## (11-20) cinnabar-type HgSe surface, Hg-terminated, with 2 Se and 2 Hg beneath, from the bulk band edges
HSE06 results
ionization potential: 5.81 eV
measured: HgSe (F-43m): ionisation energy 5.8 eV (photoelectric threshold)

## (10-3) C₉H₄FeN₂O₄ surface (P2₁/c), terminated by O (out of ON), with H, C (out of FeC₂ON), half a plane of C₄O₂H₂, FeCON (out of FeC₂ON), C₂OH, ON, C₆H₂, N (out of ON) and C₂OH beneath, from the bulk band edges
HSE06 results
electron affinity: 3.10 eV

## Ca8AsP3I4 (R-3m), La on Ca's site, site 6c at 0 0 0.27, in the growth that favours it most
r2SCAN+rVV10 with HSE06 band edges results
remark: further charges may be stable
formation energy with Fermi level at valence band top (charge +1): -1.44 eV

## (011) ZnSeO₄·H₂O surface (C2/c), terminated by O (out of 3 O), with 2 O (out of 3 O) and SeH beneath, from the bulk band edges
r²SCAN results
ionization potential: 8.34 eV

## bismuth magnesium oxide (Bi₂MgO₄) (C2/m), Hᵢ, defect formation energy minimized over growth conditions
r2SCAN with HSE06 band edges results
formation energy with Fermi level in mid gap: 0.14 eV

## strontium cobalt ruthenium silicide (Sr₂CoRuSi₂) (P-4m2)
r2SCAN+rVV10 results
computed band gap: 0.00 eV

## MgAl2TiO6 (R3), Co on Mg's site, in the growth that favours it most
r2SCAN with HSE06 band edges results
formation energy with Fermi level at valence band top (charge +3): -3.94 eV
formation energy with Fermi level at valence band top (charge +2): -3.52 eV
formation energy with Fermi level at valence band top (charge +1): -2.30 eV
formation energy with Fermi level at valence band top (charge 0): 0.18 eV
formation energy with Fermi level at valence band top (charge -1): 4.78 eV

## sinoite (Si₂N₂O), P(Si)–Hᵢ complex
HSE06 results
net spin moment (charge 0): 0 μB
net spin moment (charge -2): 0 μB

## indium gallium zinc oxide (InGaZnO₄) (P2/m), Sn(In)–Fᵢ complex, chemically ordered alloy
HSE06 results
remark: Sn_In–F_i(+2) can rearrange into a lower defect; Sn_In–F_i can rearrange into a lower defect; F_i(+1) can rearrange into a lower defect; F_i can rearrange into a lower defect
binding energy (positive if they attract) (Sn_In(+1) + F_i(+1) → Sn_In–F_i(+2)): -0.60 eV

## magnesium tin oxide (MgSn₂O₅) (Cmcm), V(Sn), defect formation energy minimized over growth conditions
r2SCAN with HSE06 band edges results
remark: further charges may be stable
formation energy with Fermi level at valence band top (charge +1): 5.26 eV
formation energy with Fermi level at valence band top (charge 0): 6.66 eV
formation energy with Fermi level at valence band top (charge -1): 8.87 eV
formation energy with Fermi level at valence band top (charge -2): 11.46 eV
formation energy with Fermi level at valence band top (charge -3): 14.19 eV
formation energy with Fermi level at valence band top (charge -4): 17.99 eV

## lanthanum gold germanide (LaAuGe) (P6₃mc), (0001) facet, La-terminated, with Ge beneath
r²SCAN results
work function: 3.26 eV

## FeTi₀.₅Si₀.₅ (Pm-3m), substitutionally disordered alloy
r²SCAN results
mean nearest neighbour distances (Fe–Si): 2.43 Å
mean nearest neighbour distances (Fe–Ti): 2.47 Å